Compound; Space group; System; Method; Remark; Result
MgZn7Se8; F-43m; Pt on Zn's site, an ordered alloy, on the 4b site with 4 Se neighbours at a mean 2.47 Å; HSE; -; "nearest-neighbour distance dNN of Pt (neighbour: Se), charge +1 2.48 Å; off-center distance of the Pt dopant, charge state +1 0.03 Å; nearest-neighbour distance dNN of Pt (neighbour: Se), charge 0 2.50 Å; off-center distance of the Pt dopant, charge state 0 0.17 Å; nearest-neighbour distance dNN of Pt (neighbour: Se), charge -1 2.50 Å; off-center distance of the Pt dopant, charge state -1 0.13 Å"
α-arsenic selenide; -; Pt_{As}, 4e Wyckoff site, 3 Se neighbours, mean distance 2.42 Å; DD-RSH-CAM; -; "nearest-neighbour distance dNN of Pt (neighbour: Se), charge -2 2.39 Å; off-center distance of the Pt dopant, charge state -2 1.85 Å; nearest-neighbour distance dNN of Pt (neighbour: Se), charge -3 2.39 Å; off-center distance of the Pt dopant, charge state -3 1.22 Å"
ZnSe (zinc selenide); -; Pt_{i}; r²SCAN; -; nearest-neighbour distance dNN of Pt (neighbour: Se), charge +1 2.38 Å
cubic ordered Mg0.25Zn0.75Se; P-43m; Pt_{Zn}, atomically ordered alloy; r²SCAN; this charge state isn't settled; "nearest-neighbour distance dNN of Pt (neighbour: Se), charge +1 2.49 Å; off-center distance of the Pt dopant, charge state +1 0.01 Å"